DFT results

- barium hafnium zirconium oxide (Ba8Hf3Zr5O24) (R-3m, #166): DFT-HSE06 calculated minimum vertical gap between the valence and conduction bands 4.85 eV, bandgap calculated with spin–orbit coupling (SOC) 4.80 eV